formula & space group & functional & r2SCAN gap with the coupling [eV] \\
\hline
Br2 Cs1 Tl1 & R-3m & r2SCAN+SOC & 3.35 \\
Br6 In1 K2 Tl1 & R3 & r2SCAN+SOC & 2.47 \\
Ba1 Bi1 Cl6 Li1 & P312 & r2SCAN+SOC & 3.18 \\
Al1 Li1 Na2 P2 & Cmce & r2SCAN+SOC & 2.32 \\